DFT results

K$_2$VF$_5$·H$_2$O [C2/c, monoclinic] by r²SCAN+U (remark: the magnetic order is undecided) => largest atomic magnetic moment 1.52 μ_B, magnetization 0.16 T, energy advantage of parallel spin alignment over the best alternative arrangement 0.0 meV per magnetic atom
Sr$_3$Ni$_2$O$_5$F$_2$ [I4/mmm, tetragonal] by DFT-r2SCAN => largest atomic magnetic moment 0.73 μ_B, magnetization 0.00 T, spin polarization ratio at the Fermi energy (absolute value) 0.0 %, energy advantage of parallel spin alignment over the best alternative arrangement -96 meV per magnetic atom